Computed values

Q: What does r²SCAN give for Cs3BS3 (P21/c)?
A: The formation energy from the elements is -1.24 eV per atom.

Q: What does HSE give for Lu2Ge2O7 (C2/m)?
A: The formation energy from the elements is -2.69 eV per atom.